Calculated properties

NaCl-type zinc(II) sulfide; MACE-MPA-0 (machine-learned potential); energy relative to the P63mc (form 1) phase: 311.1 meV/atom